DFT results

MACE-MPA-0 (machine-learned potential) predicts that CaMg2S3 (space group No. 71) has a compression modulus of 66 GPa.